Task: estimate the r²SCAN+rVV10 shifted to the HSE06 gap result for VTc2O8 (C2/m).
Answer: refractive index at 589 nm nearly parallel to a* 1.05, nb(589 nm) 0.77 and index of refraction at 589 nm for light polarized 10° from the c-axis 3.19